Computed values

[r2SCAN with HSE06 band edges] Ta2Ni3S8 (Pbam), interstitial H, in the growth that favours it most (remark: further charges may be stable): formation energy with Fermi level at valence band top (charge +1) = 0.27 eV